Computed values

Formula & System & Method & Remark & Result \\
\hline
amorphous indium gallium zinc oxide with an atomic ratio of In:Ga:Zn = 4:1:1 & O atom (neighbours In at 2.06 Å (which has 6 O), In at 2.07 Å (5 O), In at 2.18 Å (6 O)), defect-free, quenched sample 1, 1 eV broadening, energy scale calibrated to ZnO's measured peak & r²SCAN with half a core hole & such values missed their lab check; a learned potential made the glass & E$_{onset}$ (O K-edge, σ = 0.25 Mb) 530.89 eV; centroid energy of the O K-edge absorption spectrum between 528 and 548 eV 538.30 eV; energy position of peak 1 of 3 in the O K-edge X-ray absorption near-edge structure 533.5 eV; O K-edge NEXAFS peak energy (2nd peak out of 3) 537.2 eV; energy position of peak 3 of 3 in the O K-edge absorption spectrum 539.8 eV \\
amorphous indium gallium zinc oxide with an atomic ratio of In:Ga:Zn = 2:1:1 & O atom (bonded to 2 In and 2 Zn; 2.61 Å from the defect) at an O vacancy holding two H (charge 0; as two H on metals; the missing O was bonded to 1 In, 1 Ga and 2 Zn; nearest metals In at 1.9 Å, Ga at 2.0 Å, Zn at 2.1 Å, Zn at 2.2 Å and Zn at 3.6 Å) & LAK on r²SCAN geometries & such values missed their lab check; a learned potential made the glass & ¹⁷O QCC (C_Q) -2.35 MHz \\
phosphosilicate glass (P/Si molar ratio 0.125, simulated as Si$_{32}$P$_4$O$_{74}$) & one NH3 molecule, at one cell's bottleneck, in a ring of 7 Si and 7 O atoms, centred 2.44 Å from the nearest atom of the undisturbed glass, closest contact H to O 2.03 Å & rev-vdW-DF2 on r²SCAN+rVV10 geometries & not checked against measurements; the glass is a bond-switching model & percolation barrier for permeation through the glass, measured from the free gas 0.29 eV; migration barrier from the lowest-energy site to the highest saddle point on the most favorable path through the glass 1.05 eV \\
reaction Ru(cyclo[CH2CHCHCHCHCH])* → Ru* + cyclo[CH2CHCHCHCHCH]* on Ru/Si-terminated CsCl-type RuSi(110) & - & RPBE//rev-vdW-DF2 & a much lower path may exist; DFT didn't follow the whole path & energy barrier for the surface reaction from the adsorbed initial state 2.35 eV \\
gas-phase reaction TaF3 → TaF2 + F & - & PBE0-D3(BJ) & a ground state's spin is unsure & DH_298 (bond dissociation enthalpy) 601.9 kJ mol⁻¹; reaction entropy at a temperature of 298 K and a pressure of 1 bar 146 J/(mol K) \\
interstitial H near the interface of pseudomorphic Al0.5Ga0.5N on GaN(0001) & 5.3 Å into the GaN from interface 1, the Ga face, (0001), of GaN against Al0.5Ga0.5N, bonded to 1 N at charge +1, bonded to 3 Ga at charge -1 & DFT-HSE06 & one site in one model & net spin moment, q = +1 0.00 Bohr magnetons; d$_{min}$ of the H atom (bond to N, q = +1) 1.005 angstrom; q$_{IAO}$(H), charge state +1 0.24 e \\
elementary step HCl* → Cl* + H* on C/Mo(110) (C precoverage 5.3 nm⁻²) & 1.12 nm² cell & harmonic transition-state theory on optB88-vdW//rev-vdW-DF2 & the same calculation in rev-vdW-DF2 missed its lab check on clean surfaces' barriers; the layer has a lower arrangement that the search missed; any barrier to entering the layer is left out; the saddle is mainly another motion than the bond's breaking & log10(reaction probability per collision from the gas) at 300 °C, site blocking by the layer ignored 0.0 \\
underdense amorphous InGaZnO$_4$ of density 5.24 g/cm³ & Zn atom (bonded to 4 O; 3.93 Å from the defect) at interstitial H (charge -1; as H on metal; nearest metals In at 1.7 Å, Ga at 3.1 Å, Ga at 3.5 Å, Zn at 3.7 Å and Ga at 3.7 Å) & DFT-r2SCAN & such values missed their lab check; a learned potential made the glass; usually not the lowest form at this charge & C_Q (e²qQ/h) of ⁶⁷Zn 27.7 MHz; asymmetry parameter of the nuclear quadrupole interaction 0.87 \\
amorphous TiO2 with 4.1 OH per nm² & bis(ethylcyclopentadienyl)ruthenium adsorbed on a full inhibitor layer of butylphosphonic acid (bound by BuPO3H2 + OH* → PC4H10O3* + H2O; 3.4 per nm²), 1.46 nm² cell, gas at 10 Pa & transition-state theory on optB88-vdW//r²SCAN+rVV10 & not checked against measurements; one patch of a glass that a learned potential made; with estimated vibrations & common logarithm of the fraction of sites occupied by the intact molecule at equilibrium at 250 °C, disregarding reactions -3.8 \\
(2×1)-reconstructed Si(001) with all other surface sites left bare & band of the Ge-H stretch of GeH bonded to three Si (2 modes per cell) at the reacting site before the step H* + H* → H2(g) (at neighbouring atoms of two dimers in one row (Ge-H and Ge-H)), 2.4 nm² cell & r²SCAN+rVV10 & not checked against measurements; this method's intensities are noisy on Si and Ge, and weak ones by twofold or more & integrated IR absorption intensity per cell, polarised along the surface normal 41 km/mol \\
low-cristobalite SiO$_2$ (101) facet terminated by single silanols at 4.9/nm² & N atom (in C6H18N3Si; bonded to 2 C and Si; accepting an H bond from O) of the adsorbed product of the step O-H* + SiH(NMe2)3 → O-Si(NMe2)3* + H2, coverage 0.61 per nm² & r²SCAN ΔSCF on r²SCAN+rVV10 geometries & not checked against measurements; the product may have lower forms & N 1s BE shift relative to N coordinated to 2 C and one Si in tris(dimethylamino)silane (TDMAS) vapor 0.58 eV; initial-state N 1s CLS (ref.: N bonded to 2 C and Si in gas-phase TDMAS, SiH(NMe2)3) 1.28 eV; final-state (screening) part of the N 1s shift (relative to N bonded to 2 C and Si in gaseous SiH(NMe2)3) -0.70 eV \\
the gas-phase dissociative ionization e⁻ + BMe2(OEt) → BMe(OEt) + CH3⁺ + 2 e⁻ & - & PBE0-D3(BJ)//ωB97X-D3(BJ) & not checked against measurements & thermochemical threshold E$_{th}$(0 K) 14.22 eV \\
4H-SiC (space group P6₃mc) in which N replaces 2.78% of the Si atoms (1.3×10²¹ cm⁻³) & periodic array of neutral dopants, site beside 4 C (quasi-cubic), at the undoped r2SCAN lattice, site symmetry m, no spin-orbit coupling & DFT-r2SCAN & not checked against measurements; another form is close in energy, and other methods may prefer it; one dopant per cell can't show mixed charge states & free-carrier-to-dopant ratio n$_{free}$/N$_{dop}$ (carriers in host bands) 0.00 \\
SiHOC(CH$_3$)(CHC(CH$_3$)(O)) adsorbed at the PtSi(011) facet terminated by silicon atoms (cell edges ordered b < a < c) & - & rev-vdW-DF2 & - & shortest O–Si bond length between adsorbate and surface 1.69 angstrom; shortest C–Si bond length between adsorbate and surface 2.00 angstrom; minimum Si(ads)-Si(surf) bond distance 2.35 angstrom; shortest Si–Pt bond length between adsorbate and surface 2.39 angstrom; longest C-C bond length in the adsorbate 1.52 angstrom; d$_{max}$(C-O) within the adsorbate 1.43 angstrom \\
layered hexagonal (held flat) GaN with Zn on 12.5% of the cation sites and Hf on 12.5% of the cation sites & stress-free, one quasi-random Ga36Zn6Hf6N48 cell & DFT-PBEsol & not checked against measurements & total energy difference with respect to the wurtzite phase 295.7 meV per formula unit \\
O-precovered Ru(0001) (0.25 ML, hcp sites, 2×2) & surface Ru atom (bonded to O and 9 Ru, and to Cl of the adsorbate; 1.1 Å below the adsorbate-free surface's top heavy atom; one of 3 alike) beside the adsorbed product of the step TiCl4 → TiCl3* + Cl*, coverage 0.99 per nm² & RPBE ΔSCF on r²SCAN+rVV10 geometries & its lab check passed, but had no case like this; the product may have lower forms & BE(Ru 3d5/2) relative to the Fermi edge with single-line experimental calibration 280.19 eV; Ru 3d5/2 BE shift from the substrate signal 0.20 eV \\